First-principles data

Ti(SO4)2 (space group R3) by r²SCAN with spin–orbit coupling -> valence spin splitting 7 meV, conduction spin splitting 0.00 meV
Rb2CdGeCl6 (space group Fm-3m) by r²SCAN with spin–orbit coupling -> valence spin splitting 0.00 meV, valence spin splitting coefficient α 0.00 eV Å, conduction spin splitting 0.00 meV, conduction spin splitting coefficient α 0.00 eV Å
Rb4Mg3F10 (space group I4/mmm) by r²SCAN with spin–orbit coupling -> valence spin splitting 0.00 meV, valence spin splitting coefficient α 0.00 eV Å, conduction spin splitting 0.00 meV, conduction spin splitting coefficient α 0.00 eV Å
Cs3Cu5O4 (space group P21/c) by r²SCAN with spin–orbit coupling -> valence spin splitting 0.00 meV, valence spin splitting coefficient α 0.00 eV Å, conduction spin splitting 0.00 meV, conduction spin splitting coefficient α 0.00 eV Å
RbHg2O2 (space group P-1) by r²SCAN with spin–orbit coupling -> valence spin splitting 0.00 meV, valence spin splitting coefficient α 0.00 eV Å, conduction spin splitting 0.00 meV, conduction spin splitting coefficient α 0.00 eV Å
Sc(OH)Br2·5H2O (space group P-1) by r²SCAN with spin–orbit coupling -> valence spin splitting 0.00 meV, valence spin splitting coefficient α 0.00 eV Å, conduction spin splitting 0.00 meV, conduction spin splitting coefficient α 0.00 eV Å
RbV2O6H (space group C2/c) by r²SCAN with spin–orbit coupling -> valence spin splitting 0.00 meV, valence spin splitting coefficient α 0.00 eV Å, conduction spin splitting 0.00 meV, conduction spin splitting coefficient α 0.00 eV Å
Ga2S3 (space group Cmc21) by r²SCAN with spin–orbit coupling -> valence spin splitting 10 meV, conduction spin splitting 0.00 meV
NH4LuP2O7 (space group P21/c) by r²SCAN with spin–orbit coupling -> valence spin splitting 0.00 meV, valence spin splitting coefficient α 0.00 eV Å, conduction spin splitting 0.00 meV, conduction spin splitting coefficient α 0.00 eV Å
C10H5Cl4NS2 (space group P21) by r²SCAN with spin–orbit coupling -> valence spin splitting 0.00 meV, conduction spin splitting 0.00 meV
AcH2At (space group P-3m1) by r²SCAN with spin–orbit coupling -> valence spin splitting 0.00 meV, valence spin splitting coefficient α 0.00 eV Å, conduction spin splitting 0.00 meV, conduction spin splitting coefficient α 0.00 eV Å
ZrS2 (space group P63/mmc) by r²SCAN with spin–orbit coupling -> valence spin splitting 0.00 meV, valence spin splitting coefficient α 0.00 eV Å, conduction spin splitting 0.00 meV, conduction spin splitting coefficient α 0.00 eV Å
LiBaInF6 (space group P-31c) by r²SCAN with spin–orbit coupling -> valence spin splitting 0.00 meV, valence spin splitting coefficient α 0.00 eV Å, conduction spin splitting 0.00 meV, conduction spin splitting coefficient α 0.00 eV Å
C6H2CdN2O4 (space group P21/c) by r²SCAN with spin–orbit coupling -> valence spin splitting 0.00 meV, valence spin splitting coefficient α 0.00 eV Å, conduction spin splitting 0.00 meV, conduction spin splitting coefficient α 0.00 eV Å
RbAgZn2Cl6 (space group C2/c) by r²SCAN with spin–orbit coupling -> valence spin splitting 0.00 meV, valence spin splitting coefficient α 0.00 eV Å, conduction spin splitting 0.00 meV, conduction spin splitting coefficient α 0.00 eV Å
HfTiO4 (space group I41md) by r²SCAN with spin–orbit coupling -> valence spin splitting 0.00 meV, conduction spin splitting 16 meV, conduction spin splitting coefficient α 0.16 eV Å
SnSiS3 (space group P21/c) by r²SCAN with spin–orbit coupling -> valence spin splitting 0.00 meV, valence spin splitting coefficient α 0.00 eV Å, conduction spin splitting 0.00 meV, conduction spin splitting coefficient α 0.00 eV Å
AgInO(SO4) (space group C2/c) by r²SCAN with spin–orbit coupling -> valence spin splitting 0.00 meV, valence spin splitting coefficient α 0.00 eV Å, conduction spin splitting 0.00 meV, conduction spin splitting coefficient α 0.00 eV Å
K3IrF6 (space group P21/c) by r²SCAN with spin–orbit coupling -> valence spin splitting 0.00 meV, valence spin splitting coefficient α 0.00 eV Å, conduction spin splitting 0.00 meV, conduction spin splitting coefficient α 0.00 eV Å
LiCuP2O6 (space group C2/c) by r²SCAN with spin–orbit coupling -> valence spin splitting 0.00 meV, valence spin splitting coefficient α 0.00 eV Å, conduction spin splitting 0.00 meV, conduction spin splitting coefficient α 0.00 eV Å
Ti(SeO3)2 (space group R3) by r²SCAN with spin–orbit coupling -> valence spin splitting 0.00 meV, conduction spin splitting 14 meV, conduction spin splitting coefficient α 0.08 eV Å
Ag3PaF8 (space group I4/mmm) by r²SCAN with spin–orbit coupling -> valence spin splitting 0.00 meV, valence spin splitting coefficient α 0.00 eV Å, conduction spin splitting 0.00 meV, conduction spin splitting coefficient α 0.00 eV Å
KP3O8 (space group P-3) by r²SCAN with spin–orbit coupling -> valence spin splitting 0.00 meV, valence spin splitting coefficient α 0.00 eV Å, conduction spin splitting 0.00 meV, conduction spin splitting coefficient α 0.00 eV Å
AgBSe2 (space group P-1) by r²SCAN with spin–orbit coupling -> valence spin splitting 0.00 meV, valence spin splitting coefficient α 0.00 eV Å, conduction spin splitting 0.00 meV, conduction spin splitting coefficient α 0.00 eV Å
Ca3CdF8 (space group Pm-3m) by r²SCAN with spin–orbit coupling -> valence spin splitting 0.00 meV, valence spin splitting coefficient α 0.00 eV Å, conduction spin splitting 0.00 meV, conduction spin splitting coefficient α 0.00 eV Å
K5TcO6 (space group C2/m) by r²SCAN with spin–orbit coupling -> valence spin splitting 0.00 meV, valence spin splitting coefficient α 0.00 eV Å, conduction spin splitting 0.00 meV, conduction spin splitting coefficient α 0.00 eV Å
Cd3Tl2Sb3 (space group C2/m) by r²SCAN with spin–orbit coupling -> valence spin splitting 0.00 meV, valence spin splitting coefficient α 0.00 eV Å, conduction spin splitting 0.00 meV, conduction spin splitting coefficient α 0.00 eV Å
Rb3HgZn2F9 (space group P-3m1) by r²SCAN with spin–orbit coupling -> valence spin splitting 0.00 meV, valence spin splitting coefficient α 0.00 eV Å, conduction spin splitting 0.00 meV, conduction spin splitting coefficient α 0.00 eV Å
CdZn4Se5 (space group R3m) by r²SCAN with spin–orbit coupling -> valence spin splitting 0.00 meV, conduction spin splitting 0.00 meV
K3ScP2 (space group Ibam) by r²SCAN with spin–orbit coupling -> valence spin splitting 0.00 meV, valence spin splitting coefficient α 0.00 eV Å, conduction spin splitting 0.00 meV, conduction spin splitting coefficient α 0.00 eV Å
C16H16Ag2F6N2O6S4 (space group P-1) by r²SCAN with spin–orbit coupling -> valence spin splitting 0.00 meV, valence spin splitting coefficient α 0.00 eV Å, conduction spin splitting 0.00 meV, conduction spin splitting coefficient α 0.00 eV Å
Cs2LiGaP2 (space group Ibam) by r²SCAN with spin–orbit coupling -> valence spin splitting 0.00 meV, valence spin splitting coefficient α 0.00 eV Å, conduction spin splitting 0.00 meV, conduction spin splitting coefficient α 0.00 eV Å